Calculations on P on N's site in Si2ON2 in Cmc21 with DD-RSH-CAM (remark: this charge state isn't settled) yield a distance from the P atom to its nearest neighbour, Si (charge -4) of 2.14 Å and a displacement of the P atom from the lattice site (charge -4) of 2.34 Å.